{"compound": "Ta5AlSi2", "space_group": "I4/mcm", "method": "DFT (r2SCAN)", "density of states within about 0.4 eV of the Fermi level [states/eV per atom]": 0.247}